Within r2SCAN+rVV10 shifted to the HSE06 gap, PaSbSe4 (C2/m) is found to have an index of refraction at 589 nm approximately perpendicular to the bc-plane of 2.94, a refractive index n along [010] at λ = 589 nm of 3.84 and an index of refraction at 589 nm for light polarized 5° from the c-axis of 4.01. Gd4OsBr4 (C2/c) was studied in r2SCAN+rVV10 shifted to the HSE06 gap, where its n (λ = 589 nm, E at 39° to a) equals 2.99, its refractive index n along [010] at λ = 589 nm equals 3.11 and its index of refraction at 589 nm for light polarized 40° from the c-axis equals 3.23. C14H8Cl5O3PS (P-1) was studied in r2SCAN+rVV10 shifted to the HSE06 gap, where its index of refraction at 589 nm for light polarized 45° from the c-axis equals 1.64, its index of refraction at 589 nm for light polarized 46° from the c-axis equals 1.83 and its index of refraction at 28° to the b-axis for a wavelength of 589 nm equals 1.96. Y2SiCl2 (P-3m1) was studied in r2SCAN+rVV10 shifted to the HSE06 gap, where its RI at 589 nm (polarization ⊥ c) equals 1.27 and its real part of the refractive index for E ∥ c at 589 nm equals 3.12. Within r2SCAN shifted to the HSE06 gap, Na4UO2(CO3)3 (P-3c1) is found to have a RI at 589 nm (polarization ⊥ c) of 1.71 and a real part of the refractive index for E ∥ c at 589 nm of 1.61. As measured, Na4UO2(CO3)3 (phase not stated) has a refractive index of 1.531 (at 589 nm, least principal value) and a refractive index of 1.645 (at 589 nm, middle principal value). CsInBr3 (P-1) was studied in r2SCAN+rVV10 shifted to the HSE06 gap, where its index of refraction at 29° to the b-axis for a wavelength of 589 nm equals 1.83, its index of refraction at 589 nm for light polarized 39° from the c-axis equals 1.84 and its index of refraction at 589 nm for light polarized 53° from the c-axis equals 1.95. CsAgUTe3 (Cmcm) was studied in r2SCAN+rVV10 shifted to the HSE06 gap, where its refractive index n along [100] at λ = 589 nm equals 2.88, its refractive index n along [010] at λ = 589 nm equals 2.67 and its real part of the refractive index for E ∥ c at 589 nm equals 2.67. MnTiS3 (R-3) was studied in r2SCAN shifted to the HSE06 gap, where its RI at 589 nm (polarization ⊥ c) equals 4.59 and its real part of the refractive index for E ∥ c at 589 nm equals 4.37. BiTa3O9 (P21/m) was studied in r2SCAN shifted to the HSE06 gap, where its index of refraction at 589 nm for light polarized 10° from the c-axis equals 2.25, its refractive index n along [010] at λ = 589 nm equals 2.37 and its index of refraction at 589 nm approximately perpendicular to the bc-plane equals 2.37. hilgardite-type Ba2B5O9Cl was studied in r2SCAN shifted to the HSE06 gap, where its refractive index n along [100] at λ = 589 nm equals 1.66, its refractive index n along [010] at λ = 589 nm equals 1.65 and its real part of the refractive index for E ∥ c at 589 nm equals 1.66. Within r2SCAN shifted to the HSE06 gap, RbDy2CuS4 (Cmcm) is found to have a refractive index n along [100] at λ = 589 nm of 2.52, a refractive index n along [010] at λ = 589 nm of 2.43 and a real part of the refractive index for E ∥ c at 589 nm of 2.58. Within r2SCAN+U shifted to the HSE06 gap, AcCrTeO6 (P312) is found to have a RI at 589 nm (polarization ⊥ c) of 1.96 and a real part of the refractive index for E ∥ c at 589 nm of 1.90.